## amorphous silicon nitride with 20 at.% incorporated H (SiN:H, simulated as Si$_{44}$N$_{62}$H$_{26}$), reaction Si-N + NH3 → Si-NH2 + H-N of one molecule with one Si-N bond, single representative site, initially r(Si–N) = 1.72 Å, 4 N on the attacked Si, 3 Si on the leaving N, angles to the bond 123°/147°, final state (FS)
r2SCAN+rVV10 results
remark: the glass is a bond-switching model; other bonds change too; the attacked bond doesn't fully break
distance between the attacked Si and the leaving N: 1.86 Å
Si···N separation of the attacked centre and the guest molecule's N: 1.97 Å
distance between the N of the molecule and the transferred H: 2.44 Å
d(N_leaving–H_transferred): 1.04 Å